Pt3Te4 (0001) (R-3m) contact on HfO2 (10-1) (P21/c) | r²SCAN+rVV10 with HSE06 band edges (remark: this method failed a lab check: a barrier's change between two metals on one substrate) | electron barrier: 3.20 eV | hole barrier: 2.46 eV
Fm-3m NdN(100) on Fm-3m LaN(100) | r²SCAN+rVV10 | work of separation: 1.90 J/m² | shortest distance across: 2.57 Å | interface dipole: 0.373 eV